DFT results

bare TiN(100), reaction [C4H10O3Si]H* + MoO2Cl2 → [C4H10O3Si]MoOCl2(OH)* at a full inhibitor layer of butyltrihydroxysilane (bound by Si(nBu)(OH)3 → SiC4H11O3* + ½ H2; 5.6 per nm²), 1.78 nm² cell / optB88-vdW//r2SCAN+rVV10 (remark: not checked against measurements) / reaction energy (from the separated reactants to the adsorbed products): 2.02 eV
Ta(110) under 3% of biaxial tension / RPBE / work function: 4.5 eV